## methyl-terminated amorphous SiO2 with residual OH (2.8 Si-CH3 and 1.4 OH per nm²), a model of SiOCH, reaction C3H9OSi* + H* → C3H10OSi at a full inhibitor layer of (dimethylamino)trimethylsilane (bound by SiMe3(NMe2) + H* → SiC3H9* + C2H7N; 0.7 per nm²), surface cell area 1.45 nm²
HSE06-D3(BJ)//r²SCAN+rVV10 results
remark: r2SCAN+rVV10 missed its lab check on layers' densities and losses; from a constrained structure, not a true saddle; one patch of a glass that a learned potential made; the products lie above the transition state; the saddle may be that of another motion; the slab may have a lower form
reaction barrier: 5.80 eV

## electron-impact polar dissociation of Ni(NH2) gas to NH2⁻ + Ni⁺
CCSD(T)//ωB97X-D3(BJ) results
remark: not checked against measurements; spin-contaminated
thermochemical threshold at 0 K: 9.75 eV

## phosphorus-doped 2H-WSe2 (P63/mmc) at a doping level of 5.0×10²⁰ atoms/cm³ (1.56% Se-site substitution), bulk layered host at its undoped r2SCAN+rVV10 lattice constants, regularly spaced neutral dopants, without spin-orbit effects
LAK on r²SCAN+rVV10 geometries results
remark: the same calculation in HSE06 missed its lab check
theoretical bandgap shift upon doping, measured between the host-like band edges: -0.063 eV

## gas-phase reaction SiCl(CH3)3 + SiH3NHSiH3 → Si(CH3)3(N(SiH3)2) + HCl, second reactant: a molecular model of an imide bridge; surface modeled: silicon nitride
r²SCAN-D4//ωB97X-D3(BJ) results
remark: not checked against measurements
reaction enthalpy ΔH_r (298 K): 39.8 kJ/mol

## (100) facet of HfF4, reaction Hf* + 4 F* + Al(CH3)3(g) → Hf vacancy + HfF3(CH3)(g) + AlF(CH3)2(g) at a top Hf atom (originally bonded to 6 F), 1.52 nm² supercell
rev-vdW-DF2//r²SCAN+rVV10 results
remark: r2SCAN+rVV10 missed its lab check on which materials etch
ΔE_rxn per atom removed (overall reaction): 2.79 eV

## the gas-phase dissociative electron attachment e⁻ + OsF5 → OsF4 + F⁻
r²SCAN-D4//ωB97X-D3(BJ) results
remark: not checked against measurements; a ground state's spin is unsure
thermochemical threshold at 0 K: 0.21 eV

## V_O defect in amorphous In-Zn oxide, In/Zn = 1/1, model 3 (162 atoms/cell)
HSE06 (relaxed in HSE06) + transition-state theory with r²SCAN prefactors results
remark: a learned potential made the glass; not checked against measurements
common logarithm of the defect's diffusion coefficient in cm² s⁻¹, charge state +2, 100 °C: -15.5
common logarithm of the defect's diffusion coefficient in cm² s⁻¹, charge state +2, 200 °C: -12.9
common logarithm of the defect's diffusion coefficient in cm² s⁻¹, charge state +2, 300 °C: -11.2
common logarithm of the defect's diffusion coefficient in cm² s⁻¹, charge state +2, 400 °C: -10.1

## gas-phase EI fragmentation HfClBr + e⁻ → [HfCl]⁺ + Br + 2e⁻
CCSD(T)//ωB97X-D3(BJ) results
remark: not checked against measurements
thermochemical threshold at 0 K: 11.53 eV

## neutral Mg atom interacting with a neutral Sc atom in vacuum, different orbitals for different spins, lowest state found
scalar-relativistic r²SCAN results
N_α − N_β at R = 1 Å: 3
N_α − N_β at R = 1.1 Å: 3
N_α − N_β at R = 1.2 Å: 3
N_α − N_β at R = 1.3 Å: 3
N_α − N_β at R = 1.4 Å: 3
N_α − N_β at R = 1.5 Å: 3

## gas-phase dissociative electron attachment e⁻ + Mn(EtCp)2 → Mn(EtCp)⁻ + EtCp
PBE0-D3(BJ)//ωB97X-D3(BJ) results
remark: not checked against measurements; a ground state's spin is unsure
thermochemical threshold at 0 K: 2.01 eV

## Hf0.5Zr0.5O2 in the tetragonal P42/nmc phase with 12.5% lanthanum and 12.5% niobium substitution on the cation sublattice, fully relaxed, single Hf12Zr12La4Nb4O64 SQS
r²SCAN+rVV10 results
remark: the tetragonal cell is distorted, and is tetragonal only on average
crystallographic density: 7.753 g/cm^3
effective frequency of the polar phonons: 224 cm⁻¹

## SiBrCl3 adsorbed on Si-terminated HfSi(210) (axes b < c < a)
r²SCAN+rVV10//rev-vdW-DF2 results
remark: the same calculation in rev-vdW-DF2 missed its lab check
adsorption energy E_ads (negative = bound): -0.78 eV
formation energy with HCl(g), SiH4(g), HBr(g) and H2(g) as reference species: -4.04 eV